Calculated properties

Compound & Space group & System & Functional & Strain energy [meV per atom] & Average in-plane normal stress (+ tensile, − compressive) [GPa] \\
\hline
SiSn & No. 225 & +1.5% biaxial strain in the (001) plane & GFN1-xTB (tight binding) & 7.894 & 4.046 \\
Li2TaNbO6 & R3 & +2.25% biaxial strain in the (11-20) plane, other dimensions held & PET-OMAD-S (machine-learned potential) & 9.412 & 5.939 \\